Crystal  Symmetry  System  Theory  Remark  Result
hexagonal lanthanum(III) oxide  -  substitutional Sb impurity at the La site, net spin 1 μB at charge -1 and 0 μB at charge -2, in a metastable form at charge -2  HSE06 hybrid DFT  one charge is never the lowest (negative U); such barriers missed their lab check, and real ones can be far lower  classical capture barrier from the configuration-coordinate curves (electron capture at charge -1) 0.01 eV; Marcus capture barrier (electron capture at charge -1) 0.02 eV
alpha-aluminium oxide  -  interstitial N atom, net spin 1 μB at charge +2 and 2 μB at charge +1  DD-r2SCAN  the same atoms are lower as another defect; a lower electronic state was found; one vibration describes it poorly; the carrier changes its orbital on the way; such barriers missed their lab check, and real ones can be far lower  classical capture barrier from the configuration-coordinate curves (hole capture at charge +1) 0.01 eV
wurtzite aluminium nitride  P6₃mc  complex formed by a substitutional Be impurity at the Al site and a vacancy on the N sublattice, net spin 1 μB at charge +1 and 0 μB at charge 0  r2SCAN meta-GGA  such barriers missed their lab check, and real ones can be far lower  classical capture barrier from the configuration-coordinate curves (electron capture at charge +1) 1.48 eV; Marcus capture barrier (electron capture at charge +1) 1.53 eV; Marcus capture barrier (hole capture at charge 0) 0.00 eV
hafnium zirconate (HfZrO₄)  Pc  substitutional Y impurity at the Zr site, net spin 2 μB at charge +1 and 1 μB at charge 0  HSE06 hybrid DFT  the same atoms are lower as another defect; the host also self-traps holes; such barriers missed their lab check, and real ones can be far lower  classical capture barrier from the configuration-coordinate curves (hole capture at charge 0) 0.09 eV
m-zirconium oxide  -  substitutional C impurity at the O site, on the O site with 3 Zr neighbours at a mean 2.09 Å, net spin 1 μB at charge +1 and 0 μB at charge 0, in a metastable form at charge 0  HISS  one charge is never the lowest (negative U); the host also self-traps holes; such barriers missed their lab check, and real ones can be far lower  classical capture barrier from the configuration-coordinate curves (hole capture at charge 0) 2.10 eV; Marcus capture barrier (hole capture at charge 0) 2.06 eV
diamond (carbon)  -  Be–vacancy pair, net spin 1 μB at charge +1 and 0 μB at charge 0  HISS  such barriers missed their lab check, and real ones can be far lower  classical capture barrier from the configuration-coordinate curves (hole capture at charge 0) 0.00 eV; Marcus capture barrier (hole capture at charge 0) 0.00 eV
4H-carborundum  -  complex formed by a substitutional S impurity at the C site and a C interstitial, on the hexagonal site of C, net spin 1 μB at charge +1 and 0 μB at charge 0, in a metastable form at charge 0  HSE06 hybrid DFT  such barriers missed their lab check, and real ones can be far lower  classical capture barrier from the configuration-coordinate curves (electron capture at charge +1) 1.59 eV; Marcus capture barrier (electron capture at charge +1) 0.42 eV; Marcus capture barrier (hole capture at charge 0) 0.59 eV
α-quartz silicon dioxide  -  complex formed by a substitutional As impurity at the Si site and a substitutional C impurity at the O site, net spin 0 μB at charge -1 and 1 μB at charge -2, in a metastable form at charge -1  HISS  it has rearranged away from the named sites; one charge is never the lowest (negative U); the pair isn't bound at some charges; such barriers missed their lab check, and real ones can be far lower  classical capture barrier from the configuration-coordinate curves (electron capture at charge -1) 0.40 eV
monoclinic hafnium dioxide  -  complex formed by a substitutional C impurity at the O site and a substitutional La impurity at the Hf site, on the O site with 3 Hf neighbours at a mean 2.08 Å, net spin 1 μB at charge +2 and 2 μB at charge +1, in a metastable form at charge +1  r2SCAN meta-GGA  it has rearranged away from the named sites; one charge is never the lowest (negative U); a lower electronic state was found; from an extrapolated curve; such barriers missed their lab check, and real ones can be far lower  classical capture barrier from the configuration-coordinate curves (electron capture at charge +2) 0.05 eV
cubic yttrium(III) oxide  -  substitutional Si impurity at the Y site, on the Y site with 6 O neighbours at a mean 2.28 Å, net spin 0 μB at charge -1 and 1 μB at charge -2, in a metastable form at charge -1  HSE06 hybrid DFT  it has rearranged away from the named sites; such barriers missed their lab check, and real ones can be far lower  classical capture barrier from the configuration-coordinate curves (electron capture at charge -1) 0.01 eV; Marcus capture barrier (electron capture at charge -1) 0.01 eV
rutile TiO2  P42/mnm  Ga on Ti's site, net spin 1 μB at charge 0 and 0 μB at charge -1  DD-r2SCAN  depends on the cell's size; such barriers missed their lab check, and real ones can be far lower  classical capture barrier from the configuration-coordinate curves (electron capture at charge 0) 0.73 eV
Si2N2O  Cmc21  Co on Si's site, net spin 4 μB at charge -1 and 3 μB at charge -2  HSE06 hybrid DFT  such barriers missed their lab check, and real ones can be far lower  classical capture barrier from the configuration-coordinate curves (electron capture at charge -1) 2.01 eV; Marcus capture barrier (electron capture at charge -1) 1.77 eV
c-elemental silicon  -  complex formed by a substitutional C impurity and an interstitial Fe atom, net spin 3 μB at charge +1 and 2 μB at charge 0, in a metastable form at charge 0  HISS  the pair isn't bound at some charges; from an extrapolated curve; such barriers missed their lab check, and real ones can be far lower  classical capture barrier from the configuration-coordinate curves (electron capture at charge +1) 0.00 eV
zinc-blende gallium(III) phosphide  -  substitutional Re impurity at the Ga site, net spin 1 μB at charge +1 and 0 μB at charge 0  HSE06 hybrid DFT  from an extrapolated curve; such barriers missed their lab check, and real ones can be far lower  classical capture barrier from the configuration-coordinate curves (hole capture at charge 0) 0.25 eV
wurtzite gallium(III) nitride  -  complex formed by a substitutional Al impurity at the Ga site and a substitutional Be impurity at the Ga site, net spin 1 μB at charge 0 and 0 μB at charge -1  HISS  such barriers missed their lab check, and real ones can be far lower  classical capture barrier from the configuration-coordinate curves (electron capture at charge 0) 1.88 eV
InGaZnO4  P2/m  Al on Zn's site next to a vacancy of Zn, with its cations ordered, net spin 1 μB at charge +2 and 0 μB at charge +1  DD-r2SCAN  one charge is never the lowest (negative U); from an extrapolated curve; such barriers missed their lab check, and real ones can be far lower  classical capture barrier from the configuration-coordinate curves (hole capture at charge +1) 0.01 eV
tetragonal SrTiO3  I4/mcm  Hg on Ti's site, net spin 1 μB at charge +1 and 0 μB at charge 0, in a metastable form at charge +1  HSE06 hybrid DFT  one charge is never the lowest (negative U); depends on the cell's size; may include a distortion of the host itself; such barriers missed their lab check, and real ones can be far lower  classical capture barrier from the configuration-coordinate curves (electron capture at charge +1) 0.46 eV; Marcus capture barrier (electron capture at charge +1) 0.39 eV; Marcus capture barrier (hole capture at charge 0) 0.00 eV
cubic indium sesquioxide  -  substitutional Hg impurity at the In site, on the In site with 6 O neighbours at a mean 2.19 Å, net spin 1 μB at charge 0 and 0 μB at charge -1  r2SCAN meta-GGA  such barriers missed their lab check, and real ones can be far lower  classical capture barrier from the configuration-coordinate curves (electron capture at charge 0) 0.01 eV; Marcus capture barrier (electron capture at charge 0) 0.01 eV
zinc-blende indium(III) phosphide  -  substitutional Os impurity at the In site, net spin 0 μB at charge +1 and 1 μB at charge 0  r2SCAN meta-GGA  from an extrapolated curve; such barriers missed their lab check, and real ones can be far lower  classical capture barrier from the configuration-coordinate curves (electron capture at charge +1) 0.01 eV
cubic gallium(III) arsenide  -  complex formed by a substitutional Se impurity at the As site and a vacancy on the As sublattice, net spin 0 μB at charge 0 and 1 μB at charge -1  HISS  one charge is never the lowest (negative U); the same atoms are lower as another defect; it has rearranged away from the named sites; one vibration describes it poorly; such barriers missed their lab check, and real ones can be far lower  classical capture barrier from the configuration-coordinate curves (electron capture at charge 0) 0.06 eV; Marcus capture barrier (electron capture at charge 0) 0.00 eV
beta-gallia  C2/m  complex formed by a substitutional C impurity at the O site and a vacancy on the O sublattice, on the O site with 4 Ga neighbours at a mean 2.01 Å and the O site with 3 Ga neighbours at a mean 1.87 Å, net spin 1 μB at charge -1 and 0 μB at charge -2, in a metastable form at charge -1  HISS  one charge is never the lowest (negative U); the host also self-traps holes; from an extrapolated curve; such barriers missed their lab check, and real ones can be far lower  classical capture barrier from the configuration-coordinate curves (hole capture at charge -2) 2.23 eV
c-boron nitride  -  B interstitial, net spin 1 μB at charge +2 and 0 μB at charge +1  r2SCAN meta-GGA  one charge is never the lowest (negative U); one vibration describes it poorly; such barriers missed their lab check, and real ones can be far lower  classical capture barrier from the configuration-coordinate curves (hole capture at charge +1) 0.12 eV
β-Si3N4  P63/m  Mg on Si's site next to Ti on Si's site, net spin 1 μB at charge +1 and 0 μB at charge 0  HSE06 hybrid DFT  from an extrapolated curve; such barriers missed their lab check, and real ones can be far lower  classical capture barrier from the configuration-coordinate curves (hole capture at charge 0) 0.09 eV; Marcus capture barrier (hole capture at charge 0) 0.11 eV
rutile stannic oxide  -  substitutional Mg impurity at the Sn site, net spin 2 μB at charge 0 and 1 μB at charge -1  HSE06 hybrid DFT  the carrier changes its orbital on the way; from an extrapolated curve; such barriers missed their lab check, and real ones can be far lower  classical capture barrier from the configuration-coordinate curves (electron capture at charge 0) 0.07 eV; classical capture barrier from the configuration-coordinate curves (hole capture at charge -1) 0.00 eV